DFT results

| compound | symmetry | case | theory | remark | surface energy [J/m2] |
|---|---|---|---|---|---|
| Rb2HgSnTe4 | I-42m | (100) surface | DFT-r2SCAN | - | 0.19 |
| Mg2ZnSeS2 | Cmc21 | (010)-oriented surface | r2SCAN+rVV10 | - | 0.64 |
| Ti3Ni4Si4 | Immm | (110)-oriented surface, no spin | DFT-r2SCAN | - | 2.41 |
| strontium nitrate | Pa-3 | (110)-oriented surface | DFT-r2SCAN | - | 0.31 |
| MgBe4Te5 | P3m1 | (11-20) surface | r2SCAN+rVV10 | - | 0.40 |
| Cs2UF7 | P21/c | (110)-oriented surface | r2SCAN+rVV10 | - | 0.20 |
| GaZr3Te3 | P21/m | (001) surface | DFT-PBEsol | - | 0.32 |
| Ba8Ta7TcO16N8 | P4mm | (001)-oriented surface | DFT-r2SCAN | may be polar | 1.11 |
| scheelite-type barium tungstate | - | (112)-oriented surface | r2SCAN+rVV10 | - | 0.66 |
| Pd5GaAl2 | I4/mmm | (114)-oriented surface | DFT-r2SCAN | - | 1.33 |
| Zr5Al3N | P63/mcm | (0001)-oriented surface | DFT-r2SCAN | - | 1.90 |
| molybdenum diphosphide | Cmc21 | (021)-oriented surface | DFT-r2SCAN | - | 1.61 |
| Hf5Sn2 | C2/m | (100)-oriented surface | DFT-r2SCAN | - | 1.66 |
| beta-aluminum telluride | - | (001)-oriented surface | r2SCAN+rVV10 | - | 0.12 |
| Sc4Te5S | C2/m | (100)-oriented surface | r2SCAN+rVV10 | - | 0.37 |
| HfZr2Mn8Al | Cm | (001)-oriented surface | DFT-r2SCAN | - | 2.12 |
| Zr2V3Ru | P63/mmc | (20-21) surface | DFT-r2SCAN | - | 2.43 |
| Zn2SnS4 | I-4 | (211)-oriented surface | DFT-r2SCAN | - | 0.60 |
| PmAg3Te3 | R-3 | (10-11)-oriented surface | DFT-r2SCAN | - | 0.31 |
| Sc18Mo2O30(SO6) | P-3 | (0001) surface | DFT-r2SCAN | - | 0.79 |
| Mg15HgTe8S8 | C2 | (201)-oriented surface | DFT-r2SCAN | - | 0.48 |
| Ta2Mn3Ru | P63/mmc | (10-10)-oriented surface | DFT-r2SCAN | - | 2.48 |
| Sr2Zn2Al | Immm | (001) surface | DFT-r2SCAN | - | 0.57 |
| Y3InN2 | P63/mmc | (0001) surface | r2SCAN+rVV10 | - | 1.64 |
| Pd2MnSn | Fm-3m | (331) surface | DFT-r2SCAN | - | 1.20 |
| CeIn3 | Pm-3m | (111)-oriented surface | DFT-r2SCAN | - | 0.80 |
| TaVC | P2/m | (10-2) surface | DFT-r2SCAN | - | 2.70 |
| defect chalcopyrite CdAl2Te4 | - | (100)-oriented surface | r2SCAN+rVV10 | - | 0.55 |
| BaSm2Se4 | Pnma | (302)-oriented surface | r2SCAN+rVV10 | - | 0.80 |
| Ba3Nb2O8 | R-3 | (01-12)-oriented surface | DFT-r2SCAN | - | 0.64 |
| BeGeN2 | C222 | (111)-oriented surface | DFT-r2SCAN | may be polar | 2.72 |
| Ti2Si | I4/mcm | (321)-oriented surface | DFT-PBEsol | - | 2.59 |